Calculated properties

[r2SCANh] LiTaSe2 (P-6m2, no. 187): calculated VBM–CBM gap = 1.1 eV
[GFN1-xTB (tight binding)] Si2CGe (Fmm2, no. 42), -2.4% uniaxial strain parallel to [001]: density of states N(E) averaged over approximately EF ± 0.2 eV = 0.080 states/eV per atom, E(ε) − E(0) = 4.015 meV/atom, longitudinal stress in uniaxial tension (+) or compression (−) = -2.985 GPa
[r2SCAN+SOC] Hf4RhAg (P4/mmm, no. 123): formation energy per atom = -0.4 eV atom⁻¹
[WC] antifluorite Ca2Ge, (001)-plane biaxial strain: +1.5%: calculated lowest direct band-gap energy E_dir = 0.523 eV
[PBEsol+U] InMnGaF6 (P312, no. 149), (0001)-plane biaxial strain: +1.5%: calculated VBM–CBM gap = 3.3 eV
[r²SCAN] ordered Rb0.5K0.5CaP (P4mm, no. 99): volume = 32 Å3/atom
[r2SCAN+rVV10] LiCuGa2SeS3 (P1): formation energy per atom = -0.9 eV atom⁻¹
[PET-OMAD-S (machine-learned potential)] ordered PbS0.75Se0.25 (R3m, no. 160): C11 = 55.25 GPa, C12 = 47.35 GPa, C13 = 4.91 GPa, C33 = 19.48 GPa, C44 = 13.98 GPa
[HSE06] AgRhPdZn (F-43m, no. 216): calculated VBM–CBM gap = 0.0 eV
[r²SCAN] LuRuSn (P4/nmm): density of states N(E) averaged over approximately EF ± 0.2 eV = 0.585 states/eV per atom, direction-averaged Drude plasma frequency = 3.516 eV, Drude plasma frequency for light polarized in the basal plane = 3.804 eV, c-axis Drude plasma frequency = 2.854 eV, mean ρ0 × λ over crystal directions = 17.55 10⁻¹⁶ Ω m², product of resistivity and electron mean free path in the ab plane = 15.11 10⁻¹⁶ Ω m²
[PBEsol] W2IrCu (Cmmm, no. 65): formation energy per atom = 0.1 eV atom⁻¹
[PET-MAD-S 1.6 (machine-learned potential)] Y2AgPt5P2 (I4mm, no. 107): Voigt–Reuss–Hill shear modulus = 55.29 GPa, Hill-averaged Young's modulus = 147.0 GPa, max. Γ phonon freq. (computed cell) = 424.5 cm-1, E_mix (ref. YPt3P and YAg3P, both P4mm) = 70.49 meV/atom, νH = 0.329, polycrystalline longitudinal sound velocity = 4.178 km/s
[PET-OMat-S (machine-learned potential)] Ag3TaSSe3 (R3m), -2.25% biaxial strain in the (0001) plane, other dimensions held: E(ε) − E(0) = 4.689 meV/atom, mean in-plane stress (negative in compression) = -1.170 GPa
[HSE03] AlB2P3 (P3m1, no. 156), at a pressure of 10 GPa: calculated VBM–CBM gap = 0.0 eV
[SevenNet-l3i5 (machine-learned potential)] IrPdGe (P-62m): formation energy per atom = -0.3 eV atom⁻¹
[PBEsol] SrLi (P4/mmm, no. 123) (remark: doubtful: the cell and its end members may not have kept one structure): ΔE_mix vs. Fm-3m Sr and Fm-3m Li = 22.74 meV/atom
[RPA@r2SCAN] Ta3Hg (Pm-3n, no. 223) (remark: doubtful: it includes the strain energy of another functional's geometry): formation energy per atom = 0.2 eV atom⁻¹
[PBEsol] L12 PtNi3 (Pm-3m), -1% biaxial strain in the (110) plane: wavenumber of the lowest-lying optical phonon at the Brillouin zone centre (negative if imaginary) = 160.8 cm-1
[AM05] ordered Hg0.25Zn0.75S (Cm, no. 8): formation energy per atom = -0.6 eV atom⁻¹
[PBEsol+D3(BJ)] CaAg2Te2 (P-3m1, no. 164): volume = 25 Å3/atom
[PET-MAD-S 1.6 (machine-learned potential)] Cd4SnSe5 (I4/mmm, no. 139), -2% uniaxial strain parallel to [110]: wavenumber of the lowest-lying optical phonon at the Brillouin zone centre (negative if imaginary) = 30.11 cm-1
[r2SCAN+rVV10] VSn2S2Se4 (P3m1, no. 156): density of states N(E) averaged over approximately EF ± 0.2 eV = 0.290 states/eV per atom, near-EF spin polarization = 71.44 %, largest single-site spin moment (m_max) = 1.475 Bohr magnetons
[PET-OMAD-S (machine-learned potential)] ordered ZnS0.75Te0.25 (R3m, no. 160): formation energy per atom = -0.7 eV atom⁻¹
[HSE06] Mg2ZnO3 (P4/nmm, no. 129), +3% [100] uniaxial strain, lateral dimensions fixed: calculated lowest direct band-gap energy E_dir = 4.616 eV